DFT results

Compound & Case & Theory & Remark & Result \\
\hline
shorted FeCAP made of (001)-oriented Pca21 Hf0.5Zr0.5O2 and (111)-oriented, nitrogen-terminated TiN electrodes & 8 cation planes thick, ordered alloy, rock-salt TiN strained to fit the film, abrupt single-domain model, polarization counted from cubic fluorite, with 1/2 O added and 1/2 H added for each outermost cation at its top interface, at the bottom electrode & PBEsol with a finer k-mesh on r2SCAN+rVV10 geometries & the same calculation in r2SCAN+rVV10 missed its lab check; an electrode reconstructed; includes any change in the interface's bonding & change in the electron barrier on polarization switching (pointing away from the electrode minus toward it) -2.07 eV \\
PH3 on clean Ru(10-10) & molecularly adsorbed at 1.09 per nm² & RPBE & the same calculation in r2SCAN+rVV10 missed its lab check; at best metastable, as a reacted form is lower in r2SCAN+rVV10 & adsorption energy (negative if bound) -1.20 eV \\